First-principles data

- amorphous HfO₂ with 6.7 OH/nm² after Ru(chd)(CO)₃ → Ru(chd)(CO)₂* + CO, reaction Ru(chd)(CO)2* + H2 → Ru(chd)(CO)2(H2) (which leaves the surface), 1.19 nm² cell: r2SCAN+rVV10 (remark: one patch of a glass that a learned potential made) Ru-H distance at the transition state (a bond that the reaction forms) 2.33 Å, Ru-O distance at the transition state (a bond that the reaction breaks) 3.21 Å, lower bound on the transition state's imaginary frequency 199 cm-1, zero-point correction to the transition-state energy (relative to the separated reactants) 0.06 eV
- Si(100)-(2×1), with one H on each dimer atom, carrying the product of Ru(PhEt)(Et-chd) → Ru(PhEt)* + Et-chd, reaction RuH(PhEt)* + H2 → RuH(H2)* + PhEt, 1.18 nm² cell: r2SCAN+rVV10 (remark: the precursor's own reaction is doubtful) Ru-H distance at the transition state (a bond that the reaction forms) 2.17 Å, Ru-C distance at the transition state (a bond that the reaction breaks, shortest of 6) 2.33 Å, Ru-C distance at the transition state (a bond that the reaction breaks, longest of 6) 3.39 Å, lower bound on the transition state's imaginary frequency 282 cm-1, zero-point correction to the transition-state energy (relative to the separated reactants) 0.05 eV